Crystal & Space group & System & expt. & Functional & Remark & Electron affinity [eV] \\
\hline
InBr & Cmcm & two-dimensional (2D) nanosheet, layer count 2 & - & DFT-LDA & - & 3.4 \\
SnBiSbS$_4$ & R3m & two-dimensional (2D) nanosheet, 1L & - & PBE0@PBE & doubtful & 4.8 \\
monoclinic AlNbO$_4$ & C2/m & (100) surface, 5.8-Å-thick slab & - & DFT (PBE) & - & 3.9 \\
Si$_3$N$_4$ & - & (0001) thin film, thickness of about 7 Å, with substitution of the outermost N by As & - & DFT-LDA & - & 4.3 \\
Lu2YN3 & Immm & (010) surface, 9.6 Å film & - & DFT (r2SCAN) & - & 2.8 \\
zinc-blende SnC & F-43m & (110) surface, 3.6 Å film, hydrogen-capped & - & DFT (r2SCAN) & - & 1.8 \\
GeO$_2$ & - & (001) thin film, film thickness ~11 Å & - & DFT (PBEsol) & - & 5.8 \\
KCl & - & (001) surface, 9.4-Å-thick slab & KCl (Fm-3m): electron affinity 0.38 eV (single crystal, additively coloured crystal with K colloids, 300-450 C, assuming metal work function 2.2 eV, electronic conductivity temperature dependence) & DFT (r2SCAN) & - & 0.7 \\